First-principles data

Compound  Space group  System  Theory  Remark  Result
MnCl2(10-14)  -  top Mn atom (originally bonded to 5 Cl) carrying 2 H (the surface has 2 Cl fewer), 1.58 nm² cell  r²SCAN+rVV10  a state may be metastable  net Bader charge on the Mn atom 1.33 e; combined Bader charge of the ligands -1.15 e; outward relaxation of the Mn atom -0.11 Å; shortest bond distance from the Mn atom to the surface 2.44 Å; remaining back-bond count of the Mn atom to the surface 2
RuAl  Pm-3m  randomly placed Ta atoms on Al sites, 6.1 per 100 lattice sites, or 12% of the Al sites  PBEsol  -  N(E_F) 0.73 states/(eV atom)
ZrF₄ (bulk)  C2/c  etch reaction ZrF4(s) + CH3COOH(g) → ZrF3(CH3COO)(g) + HF(g)  ωB97M-V//r²SCAN+rVV10  only r2SCAN+rVV10 has a lab check's verdict  energy of the overall reaction per atom removed 2.71 eV
single O atom inserted into amorphous Ta₅₀Si₂₀N₃₀  -  mean over sampled cells, zero-point vibrations neglected  RPBE on rescaled r²SCAN geometries  not checked against measurements; a most stable site has a host atom moved to another place, and a lower one may have been missed; the glass itself settled at a site, which makes this unsure; a site's energy may be too low, if the glass itself settled; a learned potential made the glass  energy change per atom on dissolving from triplet O₂ gas into the most stable site -3.04 eV
solid Al2(C5H10N)2(Me)4 (C5H10N has SMILES [NH-]C1CCCC1)  -  molecular crystal, space group P41212, 4 formula units per primitive cell  r²SCAN+rVV10//rev-vdW-DF2  the same calculation in rev-vdW-DF2 missed its lab check on differences between like compounds; melting and decomposition are ignored  log10 of the 25 °C saturation vapor pressure in Pa -3.6; log10 of the 100 °C saturation vapor pressure in Pa 0.7; log10 of the 150 °C saturation vapor pressure in Pa 2.7; log10 of the 200 °C saturation vapor pressure in Pa 4.2; temperature giving 1 Torr saturation vapor pressure over the solid 408 K
cubic NbC  Fm-3m  manganese hopping between interstitial positions  r2SCAN  -  Bader atomic charge of manganese in the transition-state configuration 0.38 e; magnetic moment of Mn at the transition state 0 μ_B; defect relaxation volume in the saddle-point configuration 16.3 Å³; minimum Mn-C distance at the transition state 1.83 Å; minimum Mn-Nb distance at the transition state 1.97 Å
β-Si₃N₄(0001) with NH₂ and NH coverages of 6.0 and 6.0 nm⁻²  -  etch step (*N)2ZrF2 + HF(g) → (*N)ZrF3 + *NH (HF breaking the Zr-N back bond; once the site has reacted with 1 HF; Zr in place of the reacting Si atom; the site also has a dative bond to *NH; the site also has a dative bond to *NH2), cell area 1.50 nm²  rev-vdW-DF2//r²SCAN+rVV10  r2SCAN+rVV10 missed its lab check on barriers; a higher saddle may lie on the way; the saddle covers only a later part of the step; the saddle covers only part of the step; the saddle may be that of another motion  E_a,rev 0.79 eV
wurtzite GaN  P6₃mc  complex formed by arsenic replacing nitrogen and boron replacing gallium, charge +2, C1 symmetry, local vibrational mode: the highest of 8  r2SCAN  -  kinetic energy distribution (KED) fraction for the B atom in the defect 0.63; mode kinetic energy fraction on N at 1.53 Å from the defect's B 0.18; mode kinetic energy fraction on N at 1.54 Å from the defect's B 0.13; inclination to the c axis of the motion of the boron atom in the defect 39 deg
hydroxylated β-Ga₂O₃ substrate, (010) face, OH site density 5.8 nm^-2 (terminal) and 5.8 nm^-2 (bridging)  -  reaction O-H* + Ga(tBu)3 → O-Ga(tBu)2* + isobutane (first ligand exchange), 1.37 nm² supercell  HSE06-D3(BJ)//r²SCAN+rVV10  not checked against measurements  reactant adsorption energy (negative if bound) -1.12 eV; E(separated products) − E(separated reactants) -2.13 eV; overall reaction energy at the best site found, separated reactants to separated products -2.42 eV; energy of the adsorbed products relative to the separated reactants, before desorption -2.47 eV; desorption energy of the gaseous product 0.34 eV
the reaction AlH(CH3)2* → AlH(CH3)* + CH3* on Al/Ir-terminated IrAl(110) precovered with 7.8 CH3 per nm²  -  1.02 nm² cell  optB88-vdW//rev-vdW-DF2  the same calculation in rev-vdW-DF2 missed its lab check on clean surfaces' barriers; the surface itself rearranges; the layer rearranges into a higher form than its reference, and a lower one may exist; the saddle has no imaginary mode on a rigid slab  reverse activation energy relative to the separately adsorbed products 1.06 eV
phosphorus at the coincidence-lattice interface between the (111) face of Rh and the (0001) face of Ti  -  substitution at the most open Rh site, coverage one solute per 1.00 nm², 16:13 surface-cell coincidence, twist 13.9°, Ti strained 1.6%/1.6%  r2SCAN  not checked against measurements; an idealized interface, with no sites tried inside the Ti  E_seg relative to a substitutional site in bulk Rh (negative if bound) -0.10 eV
cubic InP  F-43m  P knock-on, 15.7 eV transferred to an atom coordinated to 4 In, single event, 144 atoms per cell, 0 K, initial momentum along [-0.08 -1 -0.75], 33° off the direction to a bonded atom, P lying 4.1 Å downrange at a lateral offset of 0.7 Å  RPBE on r²SCAN geometries  not checked against measurements  stored defect energy after relaxation 3.44 eV
Ga on As's site near the interface of HfO2 on GaAs(110)  -  5.2 Å into the GaAs from interface 1, the upper (110) face of GaAs against HfO2, at a site bonded to 4 Ga  HSE06  one site in one model  total spin magnetisation in charge state 0 0.00 μ_B; shortest bond distance from the Ga atom, to a neighboring Ga, charge state 0 2.376 Å; IAO charge of the Ga atom, charge state 0 -0.09 e
InAlP2  P-4m2  Ag on Al's site  DD-RSH-CAM  less sure for a partly filled d or f shell  trap level E_t − E_v (0/-) 0.57 eV; trap depth E_c − E_t (0/-) 1.80 eV; trap level E_t − E_v (-/2-) 1.03 eV; trap depth E_c − E_t (-/2-) 1.34 eV
monoclinic ZrO2  P21/c  Au on Zr's site, net spin 1 μB at charge 0 and 0 μB at charge -1  DD-r²SCAN + one-dimensional multiphonon theory with HSE06 coupling  one charge is never the lowest (negative U); the host also self-traps holes; from an extrapolated curve; other routes probably dominate; such values missed their lab check badly, and real capture can be far faster  direct NMP hole capture cross section, 300 K, charge state -1 5.9e-15 cm²
cubic Al₃InP₄  P-43m  lead replacing aluminum, ordered phase of the alloy  HSE06  this method missed its lab check on levels  E_ZPL (hole capture, initial charge 0) 1.70 eV; reorganization energy for hole capture by the q = 0 defect 0.26 eV; average phonon energy ⟨ħω⟩ for hole trapping at a defect of charge 0 39 meV; lower limit on the Huang–Rhys factor for hole capture by a center of charge 0 6.7; ΔE_b (classical, nonradiative hole capture, q = 0) 1.96 eV; luminescence peak if a centre of charge 0 captures a hole radiatively 1.44 eV
amorphous indium gallium zinc oxide with an atomic ratio of In:Ga:Zn = 2:3:1  -  Ga atom (bonded to 4 O at 1.82 to 1.87 Å) (the higher in coupling of 2 such), quenched structure 5, no defects  r2SCAN  such values missed their lab check; a learned potential made the glass  NQCC C_Q for Ga-71 7.4 MHz; electric-field-gradient (EFG) asymmetry η 0.45
bare Rh(111) surface  -  C atom (in C5H7O2; bonded to 3 H and C; one of 2 alike) of the adsorbed product of the step Cu(acac)2 → Cu(acac)* + acac*, surface coverage 1.01 nm⁻²  r²SCAN ΔSCF on r²SCAN+rVV10 geometries  its lab check passed, but had no case like this; the product may have lower forms  BE(C 1s) relative to the Fermi edge with single-line experimental calibration 284.04 eV
amorphous Ga-Zn oxide (Ga:Zn = 1:1)  -  O atom (bonded to 4 Zn; 3.12 Å from the defect) at interstitial H (charge +1; as a hydroxyl; nearest metals Zn at 2.3 Å, Zn at 2.3 Å, Ga at 2.4 Å, Zn at 2.5 Å and Ga at 3.0 Å)  r2SCAN  such values missed their lab check; a learned potential made the glass  oxygen-17 quadrupolar coupling C_Q -1.18 MHz; electric-field-gradient (EFG) asymmetry η 0.11
exchange reaction MoH₂Cl₃(g) + BH₃(g) → MoH₃Cl₂(g) + BH₂Cl(g)  -  -  ωB97X-D3(BJ)  -  molar reaction entropy Δ_rS at T = 298 K and p = 1 bar 2.7 J/(mol K); zero-point energy correction to the reaction enthalpy 4.6 kJ/mol
2H-MoS₂  P6₃/mmc  complex formed by niobium replacing molybdenum and oxygen replacing sulfur, 2H polytype, at the measured lattice, charge -1, atom: Mo with 1 O at 2.07 Å and 5 S at 2.39 to 2.41 Å, 2.1 Å from the defect  r²SCAN ΔSCF  such values missed their lab check, which had only other elements  Mo 3d core-electron binding energy shift (ΔCEBE) relative to the pristine lattice -0.27 eV; initial-state Mo 3d binding-energy shift with respect to the pristine crystal -0.26 eV; core-hole screening component of the molybdenum 3d XPS chemical shift vs. the defect-free crystal -0.01 eV
α-phase Ga₂O₃ (space group R-3c) with 6.25% of the Ga atoms replaced by Hf (2.6×10²¹ cm⁻³)  -  neutral dopants in a periodic supercell, undoped r2SCAN lattice parameters, without SOC  HSE06 on r²SCAN geometries  not checked against measurements  E_F − E_C (undoped host with the same number of electrons in jellium) 1.926 eV
cubic Al₈SbAs₇  F-43m  hydrogen replacing arsenic, ordered alloy, 24g site, 4 Al neighbours at a mean 2.47 Å  r2SCAN  -  Q_Bader(H), q = +2 -0.83 e; Q_Bader(H), q = 0 -0.82 e; Q_Bader(H), q = -1 -0.83 e
hydroxylated (0001) surface of α-Al₂O₃ at a bridging OH coverage of 15.3 nm⁻²  -  band of the rock of CH2 bonded to two C (the higher in wavenumber of 2 such; one mode per cell) at the reacting site after the step Ru(chd)(CO)3 → Ru(chd)(CO)2* + CO (chd = 1,3-cyclohexadiene), 1.4 nm² surface cell  r²SCAN+rVV10  not checked against measurements; the product may have lower forms  IR intensity per cell with the field normal to the surface 0.6 km/mol
Mg at the Σ13 (431)[-111] symmetric tilt grain boundary in fcc Cu  -  one solute atom per 0.98 nm²  RPBE  the same calculation in r2SCAN missed its lab check  segregation energy at the most stable site, relative to a substitutional site in bulk Cu (negative = favorable segregation) -0.64 eV
addition reaction W((CH₃)₃CN)2(N(CH₃)₂)2 + N₂H₄ → W((CH₃)₃CNH)((CH₃)₃CN)(N(CH₃)₂)2(NH₂NH) in the gas phase  -  -  r²SCAN-D4//ωB97X-D3(BJ)  not checked against measurements  enthalpic barrier at 298 K from infinitely separated reactants along the singlet reaction path 63.4 kJ/mol
bare MgO(100)  -  O atom (bonded to C, and to Mg of the surface; one of 2 alike) of intact adsorbed CoCp(CO)2, coverage 0.71 per nm²  r²SCAN on r²SCAN+rVV10 geometries  -  ground-state Bader charge of O -1.20 e
c-Si  -  complex formed by a substitutional tin impurity and a substitutional zinc impurity, M_tot = 0 μ_B at q = 0, M_tot = 1 μ_B at q = -1  DD-r²SCAN  such values missed their lab check  reorganisation energy λ for q = 0, starting at the q = -1 equilibrium geometry 0.09 eV; S (q = 0, from the q = -1 geometry) 3.8; 1D effective phonon energy ħΩ, charge 0, 0/-1 CCD 23 meV; reorganisation energy λ for q = -1, starting at the q = 0 equilibrium geometry 0.10 eV; S (q = -1, from the q = 0 geometry) 3.9; 1D effective phonon energy ħΩ, charge -1, 0/-1 CCD 24 meV
Pca2₁ HfO₂ with 6.25% Sc on cation sites and 3.12% H on anion sites  -  mechanically free, single SQS configuration Hf₃₀Sc₂O₆₂H₂, uniform polarization flip, spacer layers turn polar and polar layers turn into spacers  r2SCAN  the same calculation in r2SCAN+rVV10 missed its lab check; another path to the same state is lower; real films switch at far lower fields  E_c (intrinsic, max. path slope, forward) 18.0 MV/cm; intrinsic switching field from the maximum slope of the energy path, backward 16.9 MV/cm
the product complex of the gas-phase abstraction Zn(CH3)2 + O → Zn(CH2)(CH3) + OH  -  triplet  PBE0-D3(BJ)//ωB97X-D3(BJ)  not checked against measurements; a structure keeps a stray imaginary mode  ΔH_298 with respect to the isolated reactants -140.7 kJ/mol
α-quartz SiO2  P3221  Zr on Si's site next to interstitial K, charge 0, spin 1/2, about C1 symmetry, nucleus: O with 1 Si at 1.58 Å and 1 Zr at 2.00 Å, 2.0 Å from the atom with the most spin  PBEsol on HSE06 geometries  this charge is never the stable one  ¹⁷O Fermi contact term -17.1 MHz; A_dip(¹⁷O) (A∥ = A_iso + 2A_dip) -1.41 MHz; ¹⁷O quadrupole coupling constant -2.44 MHz; Voronoi atomic spin population ρ 0.039 electrons
interstitial O near the interface of SiO₂ on the polar faces of 4H-SiC  -  interface 1, SiO₂ against the Si face ((0001)) of 4H-SiC, 0.3 Å into the 4H-SiC, bonded to 1 C and 1 Si when charged 0, to 2 Si when charged -2  r2SCAN  one site in one model; the defect moves or rebonds away from this site; its depth differs with its charge; the same calculation in HSE06 missed its lab check  (0/-2) charge transition level above the VBM of 4H-SiC 1.87 eV